orthorhombic ordered In₀.₅Al₀.₅N (space group Pna2₁); r²SCANh; static dielectric constant κ: 9.8